Crystal  Symmetry  Case  Method  Remark  Result
Ba2LiOsO6  Fm-3m  -  AM05  -  density of states within about 0.4 eV of the Fermi level 0.542 states/eV per atom
β-MoGe2  I4/mmm  Ni substituting for Ge, 1 in 18  r²SCAN+rVV10  -  substitution energy 1.25 eV
trigonal HfRhGe  P31m, No. 157  neutral Ge_Hf center, 27-atom cell, μ_i = μ_i(pure element)  HSE06 hybrid DFT  doubtful: it includes the strain energy of another functional's geometry  formation energy 2.95 eV
Ag6InAu  Pmm2  -  MACE-MPA-0 (machine-learned potential)  -  energy of mixing from Ag3In and Ag3Au in the Pmmn structure -0.884 meV/atom
Sc2Te  C2/m  (100) surface, 22.5 Å film  DFT (PBEsol)  -  mean distance to the nearest neighbour 2.923 Å; distance between the film's outermost nuclei 20.27 Å; shortest distance between two atoms 2.863 Å
rhombohedral Ti₅Pt₅Ge₃Si₂  R3m, No. 160  -  HSE06 hybrid DFT  -  lattice constant a 4.169 Å; lattice constant c 51.10 Å
InGa5N2As4  Pm  Se substituting for As (site 3 of 4), 1 in 8  BEEF-vdW  doubtful: it includes the strain energy of another functional's geometry  substitution energy -0.42 eV
monoclinic Cd₂Hg₈Se₃S₅Te₂  C2, No. 5  -  r²SCAN+D3(BJ)-ATM  doubtful: it includes the strain energy of another functional's geometry  formation energy -0.33 eV/atom